First-principles data

At the r²SCAN level, cubic Al₃Fe₅ (space group Im-3m, no. 229) shows a R at λ = 450 nm of 44 %, a R at λ = 550 nm of 47 %, a R at λ = 633 nm of 51 % and a R at λ = 650 nm of 53 %. According to r²SCAN, tetragonal ZnPdMg₂Ba (space group P4/mmm, no. 123) has a R at λ = 450 nm of 52 %, a R at λ = 550 nm of 44 %, a R at λ = 633 nm of 42 % and a R at λ = 650 nm of 42 %. According to r²SCAN, tetragonal Mg₅CaBa₄ (space group P4/mmm, no. 123) has a R at λ = 450 nm of 53 %, a R at λ = 550 nm of 56 %, a R at λ = 633 nm of 51 % and a R at λ = 650 nm of 50 %. At the r²SCAN level, BaCu2BSe4 (space group I-42m) shows a R at λ = 450 nm of 23 %, a R at λ = 550 nm of 18 %, a R at λ = 633 nm of 14 % and a R at λ = 650 nm of 14 %. According to r²SCAN, orthorhombic GaAg (space group Pnma, no. 62) has a R at λ = 450 nm of 75 %, a R at λ = 550 nm of 73 %, a R at λ = 633 nm of 73 % and a R at λ = 650 nm of 72 %. At the r²SCAN level, monoclinic Zn₄Ca₃Ge₂ (space group C2/m, no. 12) shows a R at λ = 450 nm of 52 %, a R at λ = 550 nm of 59 %, a R at λ = 633 nm of 60 % and a R at λ = 650 nm of 60 %. According to r2SCAN+rVV10, rhombohedral VSeS (space group R-3m, no. 166) has a R at λ = 450 nm of 35 %, a R at λ = 550 nm of 43 %, a R at λ = 633 nm of 47 % and a R at λ = 650 nm of 46 %. At the r²SCAN level, rhombohedral Al₄IrRh₂La (space group R-3m, no. 166) shows a R at λ = 450 nm of 48 %, a R at λ = 550 nm of 48 %, a R at λ = 633 nm of 44 % and a R at λ = 650 nm of 44 %. At the r²SCAN level, orthorhombic Pt₂Pd₆Sb (space group Immm, no. 71) shows a R at λ = 450 nm of 60 %, a R at λ = 550 nm of 63 %, a R at λ = 633 nm of 65 % and a R at λ = 650 nm of 65 %. At the r2SCAN+rVV10 level, tetragonal Bi₄Pd₃RhBa₂ (space group P-4m2, no. 115) shows a R at λ = 450 nm of 37 %, a R at λ = 550 nm of 36 %, a R at λ = 633 nm of 50 % and a R at λ = 650 nm of 52 %. According to r2SCAN+rVV10, monoclinic GeSe₂F₅ (space group C2/m, no. 12) has a R at λ = 450 nm of 13 %, a R at λ = 550 nm of 12 %, a R at λ = 633 nm of 11 % and a R at λ = 650 nm of 11 %. At the r²SCAN level, rhombohedral Sc₂CSb (space group R-3m, no. 166) shows a R at λ = 450 nm of 48 %, a R at λ = 550 nm of 50 %, a R at λ = 633 nm of 54 % and a R at λ = 650 nm of 55 %. According to r²SCAN, tetragonal Al₈Co₄Y (space group I4/mmm, no. 139) has a R at λ = 450 nm of 49 %, a R at λ = 550 nm of 45 %, a R at λ = 633 nm of 48 % and a R at λ = 650 nm of 49 %. According to r²SCAN, tetragonal Al₂GaZnBa (space group I4mm, no. 107) has a R at λ = 450 nm of 56 %, a R at λ = 550 nm of 58 %, a R at λ = 633 nm of 55 % and a R at λ = 650 nm of 54 %. At the r²SCAN level, hexagonal Al₅Sr₃ (space group P6₃/mmc, no. 194) shows a R at λ = 450 nm of 53 %, a R at λ = 550 nm of 53 %, a R at λ = 633 nm of 55 % and a R at λ = 650 nm of 54 %. At the r²SCAN level, Hf2PTe (space group P63/mmc) shows a R at λ = 450 nm of 35 %, a R at λ = 550 nm of 38 %, a R at λ = 633 nm of 47 % and a R at λ = 650 nm of 49 %. According to r²SCAN, Sc8CP3Te4 (space group R-3m) has a R at λ = 450 nm of 36 %, a R at λ = 550 nm of 34 %, a R at λ = 633 nm of 34 % and a R at λ = 650 nm of 34 %. At the r²SCAN level, trigonal AuPd₂Te₃ (space group P-3m1, no. 164) shows a R at λ = 450 nm of 70 %, a R at λ = 550 nm of 69 %, a R at λ = 633 nm of 68 % and a R at λ = 650 nm of 68 %. According to r²SCAN, orthorhombic Sn₄Cu₄Ho₃ (space group Immm, no. 71) has a R at λ = 450 nm of 49 %, a R at λ = 550 nm of 48 %, a R at λ = 633 nm of 48 % and a R at λ = 650 nm of 49 %. At the r²SCAN level, hexagonal In₃IrY₃Si₂ (space group P-62m, no. 189) shows a R at λ = 450 nm of 52 %, a R at λ = 550 nm of 48 %, a R at λ = 633 nm of 51 % and a R at λ = 650 nm of 51 %. According to r²SCAN, orthorhombic Ca₅Ge₂P (space group Pbam, no. 55) has a R at λ = 450 nm of 43 %, a R at λ = 550 nm of 42 %, a R at λ = 633 nm of 40 % and a R at λ = 650 nm of 40 %. At the r²SCAN level, tetragonal Au₄AgCa₅ (space group P4/mmm, no. 123) shows a R at λ = 450 nm of 46 %, a R at λ = 550 nm of 50 %, a R at λ = 633 nm of 56 % and a R at λ = 650 nm of 58 %. According to r2SCAN+rVV10, hexagonal BiAuCa (space group P6₃mc, no. 186) has a R at λ = 450 nm of 57 %, a R at λ = 550 nm of 51 %, a R at λ = 633 nm of 50 % and a R at λ = 650 nm of 50 %. According to r²SCAN, trigonal In₂Cu₄Ti₃ (space group P-3m1, no. 164) has a R at λ = 450 nm of 48 %, a R at λ = 550 nm of 49 %, a R at λ = 633 nm of 50 % and a R at λ = 650 nm of 51 %.